[r²SCAN on r²SCAN+rVV10 geometries] a free-standing (111) film of 5 cation layers cut from polar orthorhombic (Pca21) ZrO2, polar axis c, with 1 × (O²⁻ added on the positive face and O²⁻ taken off on the negative face) per 46 Å² cell (remark: not checked against measurements): energy of the crystal that it was cut from relative to the bulk monoclinic (P21/c) phase = 50.0 meV per cation, vacuum level at the polarization's positive face minus that at its negative face = 0.19 eV
[LDA on r²SCAN+rVV10 geometries] a free-standing (101) film of 8 cation layers cut from polar orthorhombic (Pca21) HfO2, polar axis c, with 2 × (F⁻ added on the positive face and O replaced by F on the negative face) per 36 Å² cell (remark: not checked against measurements): energy of the crystal that it was cut from relative to the bulk monoclinic (P21/c) phase = 48.6 meV per cation